DFT results

Cu2CdGeSe3S (Cm) by DFT (r2SCAN) → rms displacement along one axis at 0 K (Cu) 0.055 Å, rms displacement along one axis at 0 K (Cd) 0.046 Å, rms displacement along one axis at 0 K (Ge) 0.041 Å, rms displacement along one axis at 0 K (Se) 0.043 Å, rms displacement along one axis at 0 K (S) 0.051 Å